Computed values

* Zr₄PtGa(100) slab (P4/mcc, tetragonal): r²SCAN surface energy 1.98 J/m²
* Al₃BC₃(0001) slab (P6₃/mmc, hexagonal): r2SCAN+rVV10 (remark: may be polar) surface energy 2.30 J/m²
* CsMo₃Cl₇(101̄2) slab (P3̄1c, trigonal): r2SCAN+U+rVV10 surface energy 0.20 J/m²
* HgCd₄O₅(112) slab (I4/m, tetragonal): r²SCAN surface energy 0.89 J/m²
* Nb₂W₃Mo₄(102) slab (I4/mmm, tetragonal): r²SCAN surface energy 3.63 J/m²
* Ni₂GeSi(111) slab (P2₁/m, monoclinic), spin-restricted: r²SCAN surface energy 1.55 J/m²
* Sc₂Au₂Sn(101) slab (P4/mbm, tetragonal): r2SCAN+rVV10 surface energy 1.51 J/m²
* ScHf₅N₅(201) slab (C2/m, monoclinic): r²SCAN surface energy 2.11 J/m²
* LiAlS2 (Pna21), (110) surface: r2SCAN+rVV10 (remark: may be polar) surface energy 0.82 J/m²
* Ag3AsSe3 (R3c), (11-20) surface: r²SCAN surface energy 0.28 J/m²
* ZrNi₄Ge₂(301) slab (P4₂/mnm, tetragonal), spin-restricted: r²SCAN surface energy 2.00 J/m²
* bismuth tungstate(120) slab (Pca2₁, orthorhombic): r²SCAN (remark: perhaps lowered by a distortion) surface energy 0.68 J/m²
* Tm2Cu2Hg (P4/mbm), (310) surface: r²SCAN surface energy 1.33 J/m²
* CoCd₃In₈Sn₄As₁₆(114) slab (I4̄m2, tetragonal): r2SCAN+rVV10 surface energy 0.73 J/m²
* NiRh₃(110) slab (I4/mmm, tetragonal): GGA-PBEsol surface energy 2.77 J/m²
* NbNiAs(111) slab (Pnma, orthorhombic), spin-restricted: r2SCAN+rVV10 surface energy 1.99 J/m²
* Zr₄Ir₂N(210) slab (Fd3̄m, cubic): r²SCAN surface energy 2.19 J/m²
* Co4Pd5 (I4/mmm), (301) surface: r²SCAN surface energy 1.65 J/m²
* Li₂CdSb(110) slab (Fm3̄m, cubic): r2SCAN+rVV10 surface energy 0.58 J/m²
* NdTaO4 (C2/c), (010) surface: r²SCAN surface energy 0.80 J/m²
* Ni₂HfGe(131) slab (Cmcm, orthorhombic), spin-restricted: r²SCAN surface energy 1.93 J/m²
* Cu3TaTe2S2 (Cmm2), (110) surface: r²SCAN (remark: may be polar) surface energy 0.58 J/m²
* SrLaIn(112̄3) slab (P6₃/mmc, hexagonal): r²SCAN surface energy 0.78 J/m²
* Mn₂Co₃Al(100) slab (Cmmm, orthorhombic): RPBE surface energy 2.17 J/m²